DFT results

compound	symmetry	method	result
tetragonal LaAgZnAl₂	I-4m2, no. 119	DFT (r2SCAN)	average interband contribution to Im(ε) in the 800–2500 nm range 21
tetragonal NaRu₂P₂	I4/mmm, no. 139	DFT (r2SCAN)	formation energy per atom -0.7 eV atom⁻¹